Computed values

Calculations on Ni2PtSe4 (Fd-3m) with r2SCAN meta-GGA yield an EFG asymmetry (Se) of 0.00.

With r2SCAN meta-GGA, we obtain for Al1 Ir5 Mg2 P2 (No. 127) an EFG asymmetry (P) of 0.36.